DFT results

When HgTe (cubic, F-43m) is measured, the density is 8120 kg/m³, or 8.12 g/cm³. When wurtzite HgTe (P63mc, #186) is calculated with GGA-PBEsol, the cell length a is 4.603 angstrom, the lattice parameter c is 7.553 angstrom, the mass density is 7.866 g/cm^3 and the nearest-neighbor distance averaged over all atoms is 2.822 angstrom.